LuInO3 in P63cm | HSE06 with spin-orbit coupling | HSE06 direct–fundamental gap difference including SOC: 0.16 eV | E$_{g}$(HSE06) − E$_{g}$(HSE06+SOC): 0.01 eV
Ni$_{2}$Mn$_{3}$O$_{8}$ in Pmn2$_{1}$, (103)-oriented surface | r²SCAN+U+rVV10 (remark: may be polar) | γ$_{surf}$: 1.67 J m-2
Hf$_{2}$NbTl in P4/mmm | r²SCAN | shear elastic modulus: 48 GPa | Young's modulus (Y): 126 GPa
Zr5C3Bi2 in R-3m | r²SCAN | surface energy for the energetically favored orientation and termination: 0.15 J m-2 | electron work function for the energetically most favorable surface orientation and termination: 4.35 eV